Calculated properties

orthorhombic ordered Hf$_{0.25}$Zr$_{0.75}$O$_{2}$ (space group Amm2, No. 38) by DFT (PBE) => theoretical minimum direct band gap 4.239 eV
orthorhombic Ca$_{3}$CdO$_{4}$ (space group Cmmm, No. 65), under uniaxial strain of -1.5% in the [100] direction, other dimensions fixed by HSE06@PBE => theoretical minimum direct band gap 4.616 eV
hexagonal Al$_{2}$NP (space group P$\bar{6}$m2, No. 187) by HSE06 hybrid DFT => theoretical minimum direct band gap 1.517 eV
CaSnO3 (space group R-3), at 6 GPa by HSE06@PBE => theoretical minimum direct band gap 5.269 eV